First-principles data

[HSE06] CrVO4-type indium orthophosphate (remark: or more): HSE06 minimum direct CB1–CB2 splitting near the CBM = 3 eV
[r2SCAN] SrRh3O6 (C2/m) (remark: the magnetic order is undecided): magnetization M = 0.06 μ_B/atom
[r2SCANh] HgIn14Ge6S28 (P1): volume per atom = 23.6 Å³ per atom
[r2SCAN+rVV10] Sr8Bi3SbTe2 (P1): magnetization M = 0.00 μ_B/atom
[r2SCAN] MgB2N2 (R-3m): volumetric mass density = 3.40 g/cm³, energy above the convex hull of competing phases = 409 meV atom⁻¹, E_coh per atom = 5.43 eV per atom
[a learned potential, on slabs that it relaxed and DFT didn't] pyrochlore gadolinium hafnate, face: (1 0 0): area-weighted surface energy of the Wulff shape (MLIP-relaxed slabs, no DFT relaxation) = 1.50 J m⁻², area fraction of the dominant facet family in the Wulff shape (MLIP-relaxed slabs, no DFT relaxation) = 99 %, Wulff shape flatness (MLIP-relaxed slabs, no DFT relaxation) = 1, equilibrium morphology elongation (slabs optimised with an ML potential, not with DFT) = 1, ECS sphericity from MLFF-relaxed slabs without DFT relaxation = 0.93, A({100})/A_total in the Wulff construction (slabs relaxed by MLIP only, not DFT) = 0.00 %
[r2SCAN] Ti4CuO2 (P63/mmc): volumetric mass density = 5.57 g/cm³, energy above the convex hull of competing phases = 138 meV atom⁻¹, E_coh per atom = 5.62 eV per atom, density of states at the Fermi energy = 0.72 per eV per atom
[r2SCAN] Sr3Hf4N7 (P21/m): ΔEf = -1.63 eV per atom